{"compound": "BiMnO2Br", "space_group": "P4mm", "system": "element: Mn", "method": "r²SCAN+U+V (U and V by linear response)", "maximum local magnetic moment (r2SCAN+U+V) [μ_B]": 4.20}
{"compound": "Co2(PO4)F", "space_group": "I41/amd", "system": "element: Co", "method": "r²SCAN+U+V (U and V by linear response)", "maximum local magnetic moment (r2SCAN+U+V) [μ_B]": 2.67}
{"compound": "Co2Ga2S5", "space_group": "C2", "system": "element: Co", "method": "r²SCAN+U+V (U and V by linear response)", "maximum local magnetic moment (r2SCAN+U+V) [μ_B]": 2.57}
{"compound": "Co3F8", "space_group": "C2/m", "system": "element: Co", "method": "r²SCAN+U+V (U and V by linear response)", "maximum local magnetic moment (r2SCAN+U+V) [μ_B]": 3.13}
{"compound": "CoMnS2", "space_group": "Pmc21", "system": "element: Co", "method": "r²SCAN+U+V (U and V by linear response)", "maximum local magnetic moment (r2SCAN+U+V) [μ_B]": 4.35}
{"compound": "LiV2F6", "space_group": "P-31c", "system": "element: V", "method": "r²SCAN+U+V (U and V by linear response)", "maximum local magnetic moment (r2SCAN+U+V) [μ_B]": 2.31}
{"compound": "KNiFeF6", "space_group": "Pmmm", "system": "element: Fe", "method": "r²SCAN+U+V (U and V by linear response)", "maximum local magnetic moment (r2SCAN+U+V) [μ_B]": 4.07}
{"compound": "Li3Fe2V3O8", "space_group": "P-1", "method": "r²SCAN+U+V (U and V by linear response)", "maximum local magnetic moment (r2SCAN+U+V) [μ_B]": 3.45}